Computed values

Within DFT (r2SCAN), NbWMoCr [No. 216] is found to have a reflectivity at 450 nm of 59 %, a reflectivity at 550 nm of 56 %, a reflectivity at 633 nm of 56 % and a reflectivity at 650 nm of 56 %.